## interstitial carbon at the coincidence boundary between Al3Sc(111) and the N-terminated (0001) surface of WC-type TaN, Γ = 1/0.87 atoms/nm², 1:4 interface supercell, twisted by 0°, TaN lattice strained -1.6% and -1.6%
r2SCAN meta-GGA results
remark: this method missed its lab check; an idealized interface, with no sites tried inside the TaN; the conductor would break within itself first; the fracture surfaces are metastable
Rice-Wang change in the work of separation per solute atom (negative if embrittling) (solute on the Al3Sc fracture surface): -0.59 eV
change in the work of separation per area (solute on the Al3Sc fracture surface): -0.11 J/m²

## 4H-SiC [P63mc], Ga on Si's site next to interstitial O, 4H polytype, charge 0, Cs symmetry, local vibrational mode: the 2nd highest of 2, mostly of atoms other than the defect's O
HSE06 at r²SCAN's lattice results
harmonic wavenumber: 1022 cm-1

## H/Ge(111), reaction GaCH3(g) + H* → GaH(CH3)* (insertion in a surface bond) at a surface Ge atom, slab model with a 1.25 nm² lateral cell
transition-state theory on HSE06-D3(BJ)//r²SCAN+rVV10 results
remark: not checked against measurements
log10 of the rate of crossing the barrier in s⁻¹ (from the gas at 1 Torr, per free site, 300 °C): 0.0
log10 of the rate of crossing the barrier in s⁻¹ (from the gas at 1 Torr, per free site, 400 °C): 0.4
log10 of the rate of crossing the barrier in s⁻¹ (from the gas at 1 Torr, per free site, 500 °C): 0.6
log10 of the rate constant of crossing the barrier in s⁻¹ (from the adsorbed state, 300 °C): 6.2
log10 of the rate constant of crossing the barrier in s⁻¹ (from the adsorbed state, 400 °C): 7.1
log10 of the rate constant of crossing the barrier in s⁻¹ (from the adsorbed state, 500 °C): 7.7

## GaN, defect pair of Ca replacing Ga and Mg replacing Ga (Ca_Ga–Mg_Ga), charge -1, spin 1/2, about Cs symmetry, nucleus: N with 4 Ga at 1.93 to 1.97 Å, 2.9 Å from the atom with the most spin, mean of 2 alike
DD-PBE0 on HSE06 geometries results
isotropic ¹⁴N hyperfine coupling a: 3.80 MHz
axial ¹⁴N hyperfine coupling b (A∥ = a + 2b): 2.89 MHz
quadrupole coupling eQVzz/h of ¹⁴N: 0.23 MHz
net spin on the atom (in its Voronoi cell): 0.051 electrons

## O-covered Ir(111) (0.25 ML, fcc sites, 2×2), Cl atom (bonded to Si; one of 2 alike) of intact adsorbed SiMeCl3, areal coverage of 0.98 per square nanometer
r²SCAN ΔSCF on r²SCAN+rVV10 geometries results
remark: its lab check passed, but had no case like this; at best metastable, as a reacted form is lower; the hole is probably overscreened in this small cell; a charge-transfer final state, so the main line may lie higher
core-level Cl 2p3/2 binding energy (from the Fermi level, calibrated to one measured line): 200.06 eV

## CH2CCC_ad → CHCCC_ad + H_ad on the (010) facet of ScSi terminated by both Sc and Si (axis lengths c < a < b)
r²SCAN+rVV10//rev-vdW-DF2 results
remark: the same calculation in rev-vdW-DF2 missed its lab check
activation barrier from the adsorbed reactant: 1.17 eV

## substrate-free Hf0.5Zr0.5O2 film with a thickness of 8 cation layers, cut parallel to the (101) plane of the polar Pca21 crystal, 3 NH3 adsorbed for every 37 Å² of each face, alternately stacked Hf and Zr planes, polar direction parallel to c
r²SCAN+rVV10 results
remark: not checked against measurements; the bare film is only metastable; it may have no barrier to the lower form; some molecules are loosely bound and turn easily; sensitive to the arrangement of H; only metastable
change in ionisation energy from the bare film (from the bulk band edge, mean of both faces): -1.73 eV

## TaAs [I4_1md, tetragonal], free-standing 0.59 nm thick (001) film, thickness: 4 atomic layers, termination: asymmetric (Ta on top), adsorbate: O (ordered, top side only), coverage: 8.4 atoms/nm²
RPBE on rescaled r²SCAN geometries results
remark: this method missed its lab check on elements' work functions
work function (mean of the top and bottom faces): 4.96 eV

## polar orthorhombic (Pca21) ZrO2 with La on 12.5% of the cation sites and Mo on 6.25% of the cation sites, stress-free, one quasi-random Zr26La4Mo2O64 cell, uniform polarization reversal with oxygen crossing the cation planes, through Pbcm
DFT (PBEsol) results
remark: not checked against measurements
switching barrier: 142.3 meV per formula unit
energy of the reversed state relative to the start, with the dopants left in place: 0.3 meV per formula unit
spontaneous polarization (half the charge switched along c): 74.7 μC/cm²

## α-cristobalite SiO2(101) with 4.9 single silanols per nm², band of the symmetric C-H stretch of CH3 bonded to O (2 modes per cell) at the reacting site after the step O-Hf(OMe)3* → O-HfH(OMe)2* + H2C=O (earlier: Hf(OMe)4 monomer binds at O-H and loses OMe as MeOH), 1.6 nm² cell
rev-vdW-DF2 results
remark: the product may have lower forms
mean length of the stretching bonds: 1.103 Å

## clean (100) surface of nickel, etch step CF4(g) → CF3 (on 3 Ni) + F (on 2 Ni) (CF4 breaking its C-F bond), periodic surface cell, 0.96 nm² in area
transition-state theory on RPBE//r²SCAN+rVV10 results
remark: not checked against measurements
log10 of the rate of crossing the barrier in s⁻¹ (from the gas at 1 Torr, per free site, 25 °C): -26.8
log10 of the rate of crossing the barrier in s⁻¹ (from the gas at 1 Torr, per free site, 250 °C): -13.6
log10 of the rate of crossing the barrier in s⁻¹ (from the gas at 1 Torr, per free site, 600 °C): -6.4

## bixbyite (Ia-3) Y2O3 with a hydroxylated (111) face carrying bridging OH at an areal density of 3.1 nm⁻², surface Y atom (bonded to 6 O, and to Cl of the adsorbate; 0.9 Å below the adsorbate-free surface's top heavy atom) beside reacted MoO2Cl2 (split into ClMoO2 (on O and Y) and Cl (on Y)), areal coverage of 0.52 per square nanometer
PBEsol ΔSCF on r²SCAN+rVV10 geometries results
remark: its lab check passed, but had no case like this; its calibration, in a metal, may not carry over; other products may be lower; less sure for a transition metal in a compound
core-level Y 3d5/2 binding energy (from the vacuum level of the adsorbate-free surface, calibrated to one measured line): 160.35 eV

## amorphous Ga-Zn oxide (Ga:Zn = 5:1), O atom (neighbours Ga at 1.83 Å (which has 4 O), Ga at 1.89 Å (5 O), Ga at 1.98 Å (5 O)), defect-free, quenched sample 1, rearranged to a lower form, 1 eV broadening, energy scale calibrated to ZnO's measured peak
r²SCAN with half a core hole results
remark: such values missed their lab check; a learned potential made the glass
onset of the O K-edge absorption (where the cross-section reaches 0.25 Mb): 533.18 eV
centroid of the O K-edge absorption (over 528 to 548 eV): 539.43 eV
peak energy of the O K-edge absorption (1st of 2 peaks): 537.0 eV
peak energy of the O K-edge absorption (2nd of 2 peaks): 540.9 eV

## NiSi [Pnma, orthorhombic], randomly placed Al atoms on Si sites, defect-to-lattice-site ratio 12.0:100, corresponding to 24% of the silicon positions
DFT (PBEsol) results
remark: a cell changed shape, which a film might not allow
typical distance from Al to the nearest Al: 3.08 Å
typical distance from Al to the nearest Si: 2.66 Å
typical distance from Al to the nearest Ni: 2.36 Å
typical distance from Si to the nearest Si: 2.63 Å
typical distance from Si to the nearest Ni: 2.26 Å
typical distance from Ni to the nearest Ni: 2.62 Å

## surface-hydroxylated m-ZrO2(-111) (4.5 OH_br/nm²), surface O atom (bonded to 3 Zr, and to Zr of the adsorbate; 0.8 Å below the adsorbate-free surface's top heavy atom) beside intact adsorbed ZrCp(NMe2)3, areal coverage of 0.75 per square nanometer
PBEsol ΔSCF on r²SCAN+rVV10 geometries results
remark: its lab check passed, but had no case like this; partly dissociated, with a bond stretched by over 18%; a bond of the surface opens
core-level O 1s binding energy (from the vacuum level of the adsorbate-free surface, calibrated to one measured line): 534.54 eV
core-level O 1s binding-energy shift (relative to the substrate's own line): -0.28 eV

## Ru [P6_3/mmc, hexagonal], cleavage through a sheet of Co on Ru sites in the (0001) plane, 1 Co per 4 primitive in-plane unit cells (planar density 3.95 × 10¹⁴ cm⁻²), electrically neutral cell, fracture plane between layers initially 2.13 Å apart
r2SCAN meta-GGA results
largest atomic magnetic moment (at a rigid opening of 2.2 Å): 1.96 μB
largest atomic magnetic moment (rigidly separated, far apart): 1.96 μB